formula; space group; functional; result
rock-salt SnAs; Fm-3m; r2SCAN+rVV10; atomic volume 23.5 A^3/atom
trigonal WMoB; P3m1, trigonal; PBEsol; "density of states N(E) averaged over approximately EF ± 0.2 eV 0.403 states/eV per atom; Fermi velocity averaged over the Fermi surface 5.779 10⁵ m/s"